Calculated properties

Crystal & Theory & Remark & Result \\
\hline
amorphous Si–Al–O–N (21.1 at.% Si, 15.9 at.% Al, 56.7 at.% O and 6.3 at.% N) & r2SCAN+rVV10 & a learned potential made the glass & mean Born charge (Al) 2.74 e; mean Born charge (N) -2.02 e; mean Born charge (O) -1.73 e; mean Born charge (Si) 3.20 e \\
amorphous Zr14La7.9Si7.2Y6.8O64.2 & r2SCAN+rVV10 & a learned potential made the glass & mean Born charge (La) 4.20 e; mean Born charge (O) -2.35 e; mean Born charge (Si) 3.30 e; mean Born charge (Y) 3.84 e; mean Born charge (Zr) 4.88 e \\
amorphous Si10.7Sr9.9Al8.8Zr8.8O61.9 & r2SCAN+rVV10 & a learned potential made the glass & mean Born charge (Al) 2.72 e; mean Born charge (O) -1.96 e; mean Born charge (Si) 3.14 e; mean Born charge (Sr) 2.50 e; mean Born charge (Zr) 4.51 e \\
amorphous La50Ta19Hf17Bi14 oxide & r2SCAN+rVV10 & a learned potential made the glass & mean Born charge (Bi) 3.81 e; mean Born charge (Hf) 4.78 e; mean Born charge (La) 4.25 e; mean Born charge (O) -2.56 e; mean Born charge (Ta) 5.68 e \\